DFT results

When an O atom (of a hydroxyl; neighbours Ga at 1.87 Å (which has 4 O), In at 2.21 Å (6 O); H at 0.991 Å; 0.99 Å from the defect) at interstitial H (charge +1; as a hydroxyl; nearest metals Ga at 2.4 Å, Ga at 2.5 Å, In at 2.5 Å, In at 2.6 Å and Zn at 3.3 Å) in a-InGaZnO4 is calculated with HSE06 ΔSCF on r2SCAN geometries (remark: a learned potential made the glass; without the cell's charged background, about 0.2 eV higher per unit of positive charge), the core-level O 1s binding-energy shift (relative to its element's mean in the defect-free film) is 1.49 eV.